DFT results

Calculations on Fe7 Mn6 (R-3m) with r²SCAN yield a largest local spin moment inside an integration sphere of 3.80 μB.

Calculations on La4IrPS2 (P2/m) with r²SCAN+rVV10 yield a shortest La–Ir bond length of 2.83 angstrom, a shortest La–P bond length of 2.94 angstrom and a shortest La–S bond length of 2.97 angstrom.

Calculations on H1 La2 N5 W2 (Amm2) with r²SCAN yield a shortest W–N bond length of 1.90 angstrom, a shortest W–H bond length of 2.02 angstrom, a shortest La–H bond length of 2.59 angstrom and a shortest La–N bond length of 2.66 angstrom.

Calculations on Mo1 Nb15 (Cmmm) with r²SCAN yield an unscreened plasma frequency of 6.97 eV, an rms electron group velocity at E_F of 5.05 ×10⁵ m/s, a ρλ of 5.55 ×10⁻¹⁶ Ω m², a lowest Drude plasma frequency of 6.40 eV, a ħω_p (max) of 7.90 eV and a resistivity scaling figure of merit ρλ for the best axis of 4.34 ×10⁻¹⁶ Ω m².

With r²SCAN, we obtain for Ag2 Ca1 La2 (P4/mbm) a La 5d orbital occupancy per atom of 2.4, a band center ε_5d − E_F of occupied La states of -1.35 eV, a La 4f orbital occupancy per atom of 0.1, a band center ε_4f − E_F of occupied La states of -1.44 eV, an Ag 4d orbital occupancy per atom of 9.7 and a band center ε_4d − E_F of occupied Ag states of -5.19 eV.

Calculations on Nb12 Sn3 Zn1 (Pmmm) with r²SCAN yield a Nb 4d projected DOS at the Fermi level (states/eV per Nb atom) of 1.63, a Zn 3d projected DOS at the Fermi level (states/eV per Zn atom) of 0.067, a Sn 5s projected DOS at the Fermi level (states/eV per Sn atom) of 0.034 and a Sn 5p projected DOS at the Fermi level (states/eV per Sn atom) of 0.38.

With HSE, we obtain for F4 Rb1 (P1) a calculated band gap E_g of 3.83 eV.

Calculations on Ir2 Ta5 Ti1 (P-4m2) with r²SCAN yield a D(E_F) of 0.51 per eV per atom.

Calculations on Ca3 Dy1 Sb3 (Cc) with r²SCAN+rVV10 yield a shortest Dy–Sb bond length of 3.07 angstrom and a shortest Ca–Sb bond length of 3.12 angstrom.

With r²SCAN, we obtain for Cu3 Pd1 Sn4 Sr2 (P-4m2) a Sn 5p orbital occupancy per atom of 3.2 and a band center ε_5p − E_F of occupied Sn states of -2.67 eV.

Calculations on As4 Ba2 Sr1 (Fdd2) with r²SCAN+rVV10 yield an energy separation ΔE to the next valence band of 0.05 eV.

Calculations on S6 Ti3 V1 (P-31c) with r²SCAN yield a magnetization M of 0.00 μ_B/atom.

With r²SCAN, we obtain for Fe2 W1 (Fd-3m) a D(E_F) of 0.94 per eV per atom.

With r²SCAN, we obtain for neodymium ultraphosphate (P21/c) an elastic stiffness C44 of 30.4 GPa, an elastic stiffness C55 of 52.9 GPa, an elastic stiffness C66 of 27.3 GPa, an elastic stiffness C15 of -14.3 GPa, an elastic stiffness C25 of -7.4 GPa and an elastic stiffness C35 of -17.4 GPa.

Calculations on Cs2 O6 Pu3 (C2/m) with r²SCAN yield a V/N of 21.1 Å³/atom.

Calculations on TiNiSn (Pnma) with r²SCAN yield a Sn 5p orbital occupancy per atom of 3.3 and a band center ε_5p − E_F of occupied Sn states of -3.27 eV.

With r²SCAN+U, we obtain for Cu3ZnF8 (Cm) a shortest Cu–F bond length of 1.84 angstrom and a shortest Zn–F bond length of 1.89 angstrom.

With r²SCAN shifted to the HSE06 gap, we obtain for Rb2Hf(PO4)2 (P-3) a static refractive index n(0) of 1.59, an ion-clamped dielectric constant of 2.52, a real refractive index (589 nm) of 1.60, a long-wavelength birefringence of 0.004, a birefringence at 589 nm of 0.005 and an Abbe number of 60.

With r²SCAN+U, we obtain for Co3 La4 Ni1 O12 (P-1) an E_form of -2.53 eV atom⁻¹.

With r²SCAN+rVV10, we obtain for Rb3Bi3SnS8 (R-3m) an E_form of -0.84 eV atom⁻¹.

With r²SCAN, we obtain for Ag2InSn (Amm2) an E_form of 0.05 eV atom⁻¹.

Calculations on Ga2 Ni3 Y1 (Cmmm) with r²SCAN yield a reflectance at 450 nm of 44 %, a reflectance at 550 nm of 54 %, a reflectance at 633 nm of 59 % and a reflectance at 650 nm of 60 %.

Calculations on Cs2KFeF6 (Fm-3m) with r²SCAN+U yield a VB effective density of states at 300 K of 1.6e+21 per cm³, a valence-band separation E_v1 − E_v2 within the VBM spin channel of 0.00 eV and an energy spacing ΔE between the α- and β-spin valence-band tops of 0.91 eV.

Calculations on La11 O36 V12 (P1) with r²SCAN+U yield a m*_DOS (electrons) of 5.3 m_e, a N_c at 300 K of 3e+20 per cm³, a CB1–CB2 separation within the CBM spin channel of 0.06 eV, a m_dh* of 10 m_e, a VB effective density of states at 300 K of 8.3e+20 per cm³ and a valence-band separation E_v1 − E_v2 within the VBM spin channel of 0.06 eV.

With r²SCAN, we obtain for Co1 Ti1 Zn2 (Pmmn) a calculated band gap E_g of 0.00 eV.

Calculations on ordered Rb0.5Li0.5PbBr3 (R3) with r²SCAN+rVV10 yield a V/N of 34.4 Å³/atom.

With r²SCAN+rVV10 shifted to the HSE06 gap, we obtain for Mg3CdBr8 (R-3m) a static refractive index n(0) of 1.87, an ion-clamped dielectric constant of 3.49, a real refractive index (589 nm) of 1.91, a long-wavelength birefringence of 0.032, a birefringence at 589 nm of 0.035 and an Abbe number of 34.

With r²SCAN, we obtain for Ge7 Ni4 Ti4 (I4/mmm) a ρλ figure of merit along the worst transport axis of 31.7 ×10⁻¹⁶ Ω m².

Calculations on In2 Mg1 Sr1 Zn1 (I-4m2) with r²SCAN yield a V/N of 26.0 Å³/atom.

Calculations on Ag1 Er1 Pb1 (P-62m) with r²SCAN yield an Er 5d projected DOS at the Fermi level (states/eV per Er atom) of 0.26, an Ag 4d projected DOS at the Fermi level (states/eV per Ag atom) of 0.014, a Pb 6s projected DOS at the Fermi level (states/eV per Pb atom) of 0.002 and a Pb 6p projected DOS at the Fermi level (states/eV per Pb atom) of 0.079.

With r²SCAN, we obtain for Cr2 Nb1 Si6 (C222) (remark: metallic, and in good metals electrons carry most of the heat) a K/G of 1.19, a longitudinal speed of sound of 8.60 km s⁻¹, a transverse speed of sound of 5.41 km s⁻¹, a mean sound speed of 5.96 km s⁻¹, a Θ_D of 760 K and a κ_min of 2.0 W m⁻¹ K⁻¹.

Calculations on Ca3 Ga1 Sn3 (C2/m) with r²SCAN yield a shortest Ga–Sn bond length of 2.78 angstrom, a shortest Sn–Sn bond length of 2.92 angstrom and a shortest Ca–Sn bond length of 3.18 angstrom.